Simulation summary

compound  functional  remark  result
P on Se's site in free-standing monolayer WSe2 (2H) under 2% biaxial tension  hybrid DFT (HSE06)  not checked against measurements  formation energy when neutral (from black P and solid Se) 1.51 eV
La_Mo defect in a free-standing 2H-MoSe2 monolayer  rev-vdW-DF2  not checked against measurements  formation energy when neutral (from double-hcp La and bcc Mo) 1.48 eV
Co on Pd's site in free-standing monolayer PdS2 (pentagonal)  hybrid DFT (HSE06)  a hybrid suits the metal reservoir poorly; a lower bound, as the guest's own compounds aren't counted; not checked against measurements  zero-charge defect formation energy, sulfur-rich growth conditions, bulk hcp Co as reference phase -1.07 eV; zero-charge defect formation energy, palladium-rich growth conditions, bulk hcp Co as reference phase 0.22 eV
free-standing puckered SnSe ML with Al at one Sn site  r2SCAN+rVV10  a lower bound, as the guest's own compounds aren't counted; not checked against measurements  formation energy of the neutral defect, Sn-rich, relative to face-centred cubic Al -0.09 eV; formation energy of the neutral defect, Se-rich, relative to face-centred cubic Al -0.74 eV
Ti on W's site in free-standing monolayer WS2 (2H) under 2% biaxial tension  r2SCAN+rVV10  a lower bound, as the guest's own compounds aren't counted; not checked against measurements  zero-charge defect formation energy, tungsten-rich growth conditions, bulk hcp Ti as reference phase -0.91 eV; zero-charge defect formation energy, sulfur-rich growth conditions, bulk hcp Ti as reference phase -3.42 eV